DFT results

1. BaAl₂ZrO₆ (space group P4/mmm): r2SCAN crystal density 6.008 g cm⁻³, mean nearest-neighbour distance 1.998 Å, a 3.744 Å, c lattice constant 7.462 Å, mean Zr-site bond distance (CN = 12) 2.519 Å